Simulation summary

According to r2SCAN+rVV10, Si<sub>3</sub>GeC<sub>4</sub> (space group No. 221) has an energy of mixing from GeC and SiC in the Fm-3m structure of 71.73 meV/atom.